{"formula": "Sr3CaCl4Br4", "sg": "Cm", "xc": "HSE06 hybrid DFT", "remark": "doubtful: it includes the strain energy of another functional's geometry", "energy of mixing from SrClBr and CaClBr in the P21/m structure [meV/atom]": 3.366}